DFT results

When SrCd2TeO6 (R-3) is calculated with DD-r²SCANH, the computed smallest direct gap is 4.468 eV.

We ran DFT-HSE06 on Pt2CuAl3 (P4/mmm) and found that its density of states within about 0.4 eV of the Fermi level is 0.237 states/eV per atom and its highest zone-centre vibration of the computed cell is 343.8 cm⁻¹.